{"compound": "WOF4 adsorbate on W(110)", "method": "optB88-vdW//rev-vdW-DF2", "remark": "the same calculation in rev-vdW-DF2 missed its lab check on binding energies", "ΔG_ads (harmonic approximation, 200 °C, 10 Pa) [eV]": -1.55, "ΔG_ads (harmonic approximation, 300 °C, 10 Pa) [eV]": -1.28, "ΔG_ads (harmonic approximation, 400 °C, 10 Pa) [eV]": -1.01}
{"compound": "gas-phase unimolecular decomposition of the C2HCl3 cation to CCl2CH + Cl⁺", "system": "parent molecule: trichloroethylene", "method": "ωB97M-V//ωB97X-D3(BJ)", "remark": "not checked against measurements", "ΔE_diss(0 K) [eV]": 7.85}
{"compound": "a-Si3N4 with 4.3 NH2/nm² and 4.3 NH/nm²", "system": "reaction OctPO3H2 → C8H18O3P* + H* (by O-H scission, opening one of the surface's Si-N bonds; OctPO3H2 = octylphosphonic acid), simulation cell cross-section 2.33 nm²", "method": "optB88-vdW//r²SCAN+rVV10", "remark": "not checked against measurements; its edge-sharing tetrahedra may be unusually reactive; one patch of a glass that a learned potential made; the slab has a lower form", "adsorbed-product state energy with respect to the isolated reactants [eV]": -2.20}
{"compound": "the aqueous half-reaction [SnCl2(H2O)4]²⁺ + 2 e⁻ ⇌ [SnCl2(H2O)2] + 2 H2O", "method": "ωB97M-V/SMD//B3LYP-D4 with 12 explicit outer waters plus a DLPNO-CCSD(T) correction found without them", "remark": "the method's mean absolute error on like measurements is 0.09 V", "standard electrode potential vs SHE [V]": 0.06}
{"compound": "monoclinic hafnium dioxide", "space_group": "P21/c", "system": "Li_i defect, q = +1, without scattering by free carriers, defect density 1e20 cm^-3, a < b < c setting", "method": "HSE06 (partly with r²SCAN force constants) + T-matrix and Boltzmann transport", "remark": "the same calculation in r2SCAN missed its lab check on dopants that give free carriers; the defect's scattering is probably a little low; the host's anharmonic force constants fit less well than usual; rough, as an atom is too loosely held to be harmonic", "lattice thermal conductivity κ_lat in the [100] direction at 300 K [W/m·K]": 12.3, "b-axis lattice thermal conductivity κ_lat at 300 K [W/m·K]": 12.8, "κ_lat normal to the ab plane at 300 K [W/m·K]": 10.4}
{"compound": "halite-type GaN with scandium replacing 4.17% of the host cations", "system": "fully relaxed, single Ga46Sc2N48 SQS", "method": "LDA", "lattice constant a [angstrom]": 4.195}
{"compound": "SiF3CH3 on tetragonal MoSi2(112) with Si termination", "method": "r²SCAN+rVV10//rev-vdW-DF2", "remark": "the same calculation in rev-vdW-DF2 missed its lab check", "adsorption energy E_ads (negative = bound) [eV]": -0.34, "formation energy relative to CH4(g), SiH4(g), HF(g) and H2(g) [eV]": -4.46}
{"compound": "MgNi6Si6", "space_group": "P6/mmm", "system": "r2SCAN structure", "method": "LAK", "resistivity–mean free path product for transport along a, constant-λ approximation [×10⁻¹⁶ Ω m²]": 24.7, "ρ₀λ product along c (constant mean free path approximation) [×10⁻¹⁶ Ω m²]": 8.37, "ratio λ/⟨σ⟩ of mean free path to direction-averaged conductivity (constant λ) [×10⁻¹⁶ Ω m²]": 15.0}
{"compound": "a-SiO2 slab with 4.1 surface OH per nm²", "system": "reaction O-H* + Ru(acac)2(CO)2 → O-Ru(acac)(CO)2* + Hacac (Ru(acac)2(CO)2 = bis(acetylacetonato)dicarbonylruthenium) at a full inhibitor layer of bis(dimethylamino)dimethylsilane (bound by SiMe2(NMe2)2 + H* → SiC4H12N* + C2H7N; 2.1 per nm²), less one molecule per cell,, simulation cell cross-section 1.45 nm²", "method": "optB88-vdW//r²SCAN+rVV10", "remark": "not checked against measurements; one patch of a glass that a learned potential made; the reference layer relaxed to a lower form; the slab has a lower form", "transition-state energy relative to the separated reactants [eV]": 0.34, "Ea from the adsorbed state [eV]": 1.87, "change in transition-state energy on inhibition, inhibited minus uninhibited, most favourable site on each surface [eV]": 0.85, "adsorbed-product state energy with respect to the isolated reactants [eV]": -0.40, "reaction energy between isolated reactants and isolated products [eV]": 0.72}
{"compound": "HNMe2 adsorbed on bare cubic TaN(100), distorted", "system": "coverage 0.65 per nm², intact", "method": "RPA@PBEsol//r²SCAN+rVV10", "remark": "not checked against measurements; the thin slab distorts; the surface is metastable, as it has a lower form", "adsorption energy (negative if bound) [eV]": -1.42}
{"compound": "a-InGaZnO4 (cooling rate 270 K/ps)", "system": "In atom (with a share of the trapped electrons; neighbours O at 2.10, 2.14, 2.27, 2.28 and 2.35 Å; nearest metal Ga at 3.02 Å; 2.06 Å from the defect) at an O vacancy (charge 0; the missing O was bonded to 2 In and 1 Ga; nearest metals In at 1.7 Å, In at 2.1 Å, Ga at 2.4 Å, Ga at 3.1 Å and Ga at 3.4 Å)", "method": "r²SCAN ΔSCF", "remark": "not checked against measurements; a learned potential made the glass; the structure isn't a minimum in HSE06", "ΔBE(In 3d) relative to the In mean in the defect-free film [eV]": -0.21}
{"compound": "near-interface Ga dangling bond backed by three N, Si3N4 on the polar faces of GaN", "system": "0.6 Å into the GaN from interface 1, the Ga face, (0001), of GaN against Si3N4, total charge 0, reaction: Ga-H → bare Ga + H on a nearby anion", "method": "r²SCAN", "remark": "one path at one site in one model; only H's modes are counted; not checked against measurements", "zero-point energy contribution to the forward reaction barrier for hydrogen (¹H) [eV]": -0.062, "zero-point energy correction to the forward activation energy, with deuterium [eV]": -0.044, "ΔE_ZPE,rev (H) [eV]": -0.161, "zero-point vibrational energy correction to the reverse activation barrier, deuterium isotope [eV]": -0.114, "zero-point energy of the products minus that of the reactants, with hydrogen [eV]": 0.099, "reaction-energy shift from zero-point motion for ²H [eV]": 0.070}
{"compound": "hexagonal lanthanum(III) oxide", "system": "H_i defect, M_tot = 1 μ_B at q = 0, M_tot = 0 μ_B at q = -1, metastable state at q = 0", "method": "HISS", "remark": "one charge is never the lowest (negative U); such values missed their lab check", "lattice relaxation energy in charge state 0, starting from the relaxed structure of charge state -1 [eV]": 1.30, "HR factor, q = 0, starting at the q = -1 geometry": 42, "effective phonon energy at charge 0, 0/-1 configuration coordinate [meV]": 27, "lattice relaxation energy in charge state -1, starting from the relaxed structure of charge state 0 [eV]": 1.40, "HR factor, q = -1, starting at the q = 0 geometry": 44, "effective phonon energy at charge -1, 0/-1 configuration coordinate [meV]": 28}
{"compound": "fluorine-passivated α-Al2O3(0001) with 10.2 fluorine atoms per nm²", "system": "reaction AlBr* + F* + HBr(g) → AlBr2* + HF(g) at a top Al atom (originally bonded to 3 F and 3 O), reconstructed surface, 1.37 nm² cell", "method": "RPBE//r²SCAN+rVV10", "remark": "not checked against measurements; the starting site has a lower form; the surface has many rebuilt forms, and lower ones may exist", "reaction energy of the ligand's uptake [eV]": 0.46}
{"compound": "CH2OH* → HCHO* + H* on the Sc/Si-terminated ScSi(010) surface (lattice constants c < a < b)", "method": "rev-vdW-DF2", "stretched O-H bond length in the TS geometry (bond breaking) [angstrom]": 1.40, "rigid-slab imaginary frequency at the first-order saddle point, given as a positive number [cm^-1]": 1210, "transition-state net Bader charge of the adsorbate [e]": -1.12, "zero-point vibrational energy correction to the forward reaction barrier [eV]": -0.18}
{"compound": "the gas-phase dissociation ZnFCl⁺ → ZnCl + F⁺", "method": "ωB97M-V//ωB97X-D3(BJ)", "remark": "not checked against measurements", "ΔE_diss(0 K) [eV]": 10.58}